Computed values

WPt2Ni, (100)-oriented slab, about 10 Å thick ({110} on the underlying tetragonal axes), with Co for the outermost Ni by PBEsol -> net magnetization 0.11 μB/atom
Fe2Co2PtNi (#164) by PBEsol+SOC -> net magnetization 1.60 μB/atom
Pt2Cu, (0001)-oriented slab, about 13 Å thick, with Ni for the outermost Pt by HSE12s -> net magnetization 0.36 μB/atom
MoRu2, (0001)-oriented slab, about 13 Å thick, with Co for the outermost Ru by WC -> net magnetization 0.25 μB/atom
Co3Cu, (11-20)-oriented slab, about 7 Å thick ({110} on the underlying cubic axes), with Pt for the outermost Cu by BEEF-vdW -> net magnetization 1.30 μB/atom
CrRh (#123), (110) facet, 5.5 Å film by r2SCAN+rVV10 -> net magnetization 1.78 μB/atom
Ba2TiMnSe6, (10-10) film, about 12 Å thick by r2SCAN (remark: not the ground state) -> net magnetization 0.29 μB/atom
Ti2NiAl3, (10-10)-oriented slab, about 9 Å thick (on the ordered crystal's own axes) by r2SCAN -> net magnetization 0.42 μB/atom
Rh2MoWO10 (Pmm2) by HSE06 (remark: doubtful) -> net magnetization 0.18 μB/atom
Ti2MnTe6 (#12), 2D sheet, 2 layers by rVV10 -> net magnetization 0.30 μB/atom
CdMn2Br6 (#12) by rev-vdW-DF2 -> net magnetization 1.11 μB/atom
Ti6NbVCo8 (#139) by PBEsol -> net magnetization 0.47 μB/atom
Ba2SrMnS6 (#225) by PBEsol -> net magnetization 0.33 μB/atom
Fe7InN2 (Fm-3m) by PBEsol -> net magnetization 1.28 μB/atom
rhombohedral LaNiO3, (11-20) facet, 8.1 Å film by PBEsol -> net magnetization 0.02 μB/atom
NiTi2O5 (#63), (001) facet, 4.9 Å film by HSE06 -> net magnetization 0.25 μB/atom